Crystal	Symmetry	Case	Theory	Remark	D(E) averaged from about 0.4 eV below to about 0.4 eV above EF [states/eV per atom]
Ag₂F₅	No. 2	substitutional cadmium impurity at the silver site (site 3 of 4), 1 of 8 replaced	r2SCAN	-	0.219
enargite-type Cu₃SbS₄	-	substitutional phosphorus impurity at the antimony site, 1 of 4 replaced	r2SCAN	-	0.148
Y₄AsSe₃	No. 221	neutral yttrium self-interstitial, 32-atom host supercell	r2SCAN	-	0.438
In₃Se₄	No. 166	substitutional iridium impurity at the indium site (6-fold site), 1 of 12 replaced	r2SCAN+D3(BJ)	-	0.217
Mg₆IrPd₂	No. 164	-	SCAN	-	0.327
Ca₂Ag₄ZnAl₃	No. 115	substitutional lead impurity at the silver site (site 3 of 3), 1 of 16 replaced	HSE12s	-	0.413
Sc₂CoSi₂	No. 127	neutral scandium vacancy, 30-atom host supercell	r2SCAN+rVV10	-	0.651
Nb₈Al	No. 69	-	PBEsol	-	1.050
Rb₂LiCdF₆	No. 225	substitutional magnesium impurity at the lithium site, 1 of 4 replaced	LDA	-	0.688
TaNb₅Mo₆	No. 12	substitutional titanium impurity at the niobium site (site 3 of 3), 1 of 10 replaced	PBEsol	-	0.769
Ni₅Ga₂Si	No. 139	neutral silicon on the nickel site (next to 8 Ni and 4 Si), 32-atom host supercell	BEEF-vdW	doubtful: the average over energy may be far from the value at the Fermi level itself, and can even change the other way	0.534
Ta2Mo2S3Se5	P3m1	neutral S-on-Mo antisite (site 1 of 2), 36-atom cell	rVV10	-	0.507